diamond cubic Si, nitrogen interstitial defect paired with substitutional bismuth, most favourable atomic arrangement for each defect charge
functional: HSE
ΔE$_{form}$ at ε$_{vol}$ = -1.5% (hydrostatic), q = +1, E$_F$ at VBM: 204 meV
ΔE$_{form}$ at ε$_{vol}$ = +1.5% (hydrostatic), q = +1, E$_F$ at VBM: -199 meV
E$_f$(ε) − E$_f$(0) for charge state q = +1 with E$_F$ at the VBM, biaxial strain ε = -2% in the (001) plane, most favorable orientation: 102 meV
E$_f$(ε) − E$_f$(0) for charge state q = +1 with E$_F$ at the VBM, biaxial strain ε = +2% in the (001) plane, most favorable orientation: -316 meV
E$_{form}$(ε = -1%) − E$_{form}$(ε = 0), uniaxial σ ∥ [110], q = +1, E$_F$ = E$_V$, lowest-energy orientation: 34 meV
E$_{form}$(ε = +1%) − E$_{form}$(ε = 0), uniaxial σ ∥ [110], q = +1, E$_F$ = E$_V$, lowest-energy orientation: -94 meV